Zr3In2Al (space group P4/mmm), Sn substituting for Al, 1 in 4 | DFT-HSE06 (remark: doubtful: it includes the strain energy of another functional's geometry) | substitution energy: 0.00 eV
MnCoPd3Ni3 (space group P4mm), Ti substituting for Mn, 1 in 4 | DFT-PBEsol | density of states within about 0.4 eV of the Fermi level: 1.163 states/eV per atom | spin polarisation near the Fermi level: -47.73 % | net spin moment of the cell: 27.5 μB | largest spin moment on one atom: 3.459 μB
VTi3O6 (space group Pm), Mn_Ti (site 2 of 3), 1/9 substitution | DFT-PBEsol | density of states within about 0.4 eV of the Fermi level: 0.439 states/eV per atom | spin polarisation near the Fermi level: -0.87 % | net spin moment of the cell: 5.879 μB | largest spin moment on one atom: 3.693 μB
Cu2PuSi2 (space group I4/mmm) | DFT-HSE06 (remark: not the ground state) | net magnetic moment: 1.00 μB per atom
Mg2CdSe3 (space group Cc), As substituting for Se (site 2 of 3), 1 in 18 | DFT-PBEsol | substitution energy: 2.79 eV
Hf2CrN3 (space group Immm), (001) surface, 4.6 Å film | DFT-PBEsol | work function: 3.74 eV
Pd4SrSi2 (space group P4_2/mnm), (001) face, 3.8-Å-thick slab | DFT-HSE06 | calculated band gap: 0.00 eV
WNb3SeTe7 (space group Cm), Te_i^0, calculated in a cell of 36 atoms | r2SCAN+rVV10 | largest shift of a host atom: 1.717 Å
Pd7Pt2 (space group P-31m) | DFT-PBEsol (remark: without LO-TO splitting) | highest zone-center phonon frequency: 207 cm⁻¹
AgNa2AsS4 (space group Pmn2_1) | DFT-PBEsol | mean electron effective mass: 0.31 electron masses
Co2Cr (space group Cmcm), (010) face, 6.4-Å-thick slab | optB86b-vdW+SOC | net magnetic moment: 0.42 μB per atom
L12 AgCu3 (space group Pm-3m), (111) surface, 4.3 Å film | DFT-PBEsol | surface energy: 1.36 J/m²